Simulation summary

r2SCAN+rVV10 run on orthorhombic AlSiCN (Pmn21, No. 31) finished: volume per atom = 10 Å³ per atom